HSE06 predicts that a sheet of ZrSnS4 [P2/m] (2 layers) has a VBM depth below vacuum of 7.18 eV.
PBE+D3(BJ) gives Fe substituting for W (site 1 of 4) in W4S7Se [P3m1] (1 in 16) a total spin moment per cell of 2 μB and a largest on-site spin moment of 1.752 μB.
PET-OMat-S+D3(BJ) (machine-learned potential) predicts that Al3InP2AsSb [Pm] has a G_H of 34.27 GPa, a VRH-averaged elastic modulus E of 87.81 GPa, an ω_max(Γ) of the simulation cell of 425.1 cm-1, an alloy formation enthalpy from the Pm parent compounds In₄P₂AsSb and Al₄P₂AsSb of 8.892 meV/atom, a Poisson's ratio (Hill) of 0.281 and a Vickers hardness H_V from an empirical formula of 5.174 GPa.
HSE06@PBE gives a hexagonal yttrium(III) oxide(0001) slab [P-3m1] (5.9 Å film) a VBM depth below vacuum of 7.59 eV.
PBEsol predicts that an orthorhombic nickel monogermanide(010) slab (5.2 Å film) (remark: doubtful: it includes the strain energy of another functional's geometry) has a surface formation energy of 1.61 J/m2.
r²SCAN+rVV10 predicts that a two-dimensional (2D) nanosheet of PbSnO₂ [Pmma] (1 layer) has a VBM depth below vacuum of 4.92 eV.
AM05 predicts that In substituting for Mg (In_Mg) in MgB₂TiO₆ [R-3] (1 in 4) (remark: doubtful: it includes the strain energy of another functional's geometry) has an energy of substitution of 3.63 eV.
PBE gives a RhCo(11-20) slab [P-6m2] (4.0 Å film) a surface formation energy of 2.25 J/m2.
PBEsol predicts that Sr₆MgCdIr₂O₁₂ [R32] (remark: doubtful) has an electronic density of states near the Fermi level (within about 0.4 eV) of 0.346 states/eV per atom and a spin polarisation in the vicinity of the Fermi level of -44.30 %.
PBE predicts that a neutral vacancy on the O sublattice (V_O) in MgCr₂O₄ (magnesium chromite) [I4₁/amd] (28-atom cell) has a total spin moment per cell of 0.000 μB and a largest on-site spin moment of 3.243 μB.
PBEsol predicts that TiSi₃O₈ [C222] has a V/N of 9.3 Å³ per atom.
PBE gives a two-dimensional (2D) nanosheet of Bi₄Sb₄SeS₃Te₈ a computed bandgap energy of 0.89 eV.
r²SCAN predicts that O substituting for C (O_C) in Hf₅C₂N₃ [C2/m] (1 in 6) has an electronic density of states near the Fermi level (within about 0.4 eV) of 0.236 states/eV per atom.
PBE predicts that the (100) surface of LuNi2B2C [I4/mmm] (3.5 Å film) has an average nearest-neighbor distance ⟨d_NN⟩ of 1.807 angstrom, a slab thickness between the outermost nuclei of 2.037 angstrom and a shortest interatomic distance d_min of 1.477 angstrom.
PBEsol predicts that Hf2Si3GeN8 [Cm] has a mass per unit volume of 7.163 g/cm³, an average nearest-neighbor distance ⟨d_NN⟩ of 1.865 angstrom, a lattice constant a of 10.12 angstrom, a b-axis length of 5.827 angstrom, a lattice constant c of 6.006 angstrom and a conventional unit-cell parameter β of 124.9 °.
PBE+D3(BJ) predicts that a two-dimensional (2D) nanosheet of tetragonal iron monotelluride (1 layer) has a largest on-site spin moment of 1.856 μB.
GLLB-SC gives a sheet of W2SSe3 [P2/m] (1 layer) a computed bandgap energy of 2.30 eV.
PBEsol predicts that the (11-20) surface of PtCuAl3 [P3m1] (6.3 Å film) has an E_vac − E_F of 4.65 eV.
WC predicts that a WMo₂(001) slab [Fmmm] (20.0 Å film) has an electronic density of states near the Fermi level (within about 0.2 eV) of 0.717 states/eV per atom.
PBEsol gives the (001) surface of rutile GeO2 [P42/mnm] (7.2 Å film) a VBM depth below vacuum of 7.00 eV.
PBE+D3(BJ) predicts that a neutral W vacancy in TaWS4 [P-6m2] (24-atom cell, from the pure elements) has a formation enthalpy of 6.33 eV.
PBE predicts that CsCl-type CoTi has a spin polarisation in the vicinity of the Fermi level of 44.05 % and a largest on-site spin moment of 0.965 μB.
PBEsol predicts that a neutral vacancy on the Ru sublattice (V_Ru) in rutile ruthenium oxide (24-atom cell, Ru-rich) has a formation enthalpy of 2.91 eV.
PBE+D3 gives InGa₂AlO₆ [Cm] a computed largest energy gap near the Fermi level of 2.110 eV and a computed energy gap between occupied and unoccupied states of 2.110 eV.